Calculated properties

B2GP-PLYP-D3(BJ)//ωB97X-D3(BJ) gives the gas-phase dissociative ionization e⁻ + SbMe2(NHtBu) → SbMe2⁺ + NHtBu + 2 e⁻ (remark: not checked against measurements) a thermochemical reaction threshold ΔE(0 K) of 10.03 eV.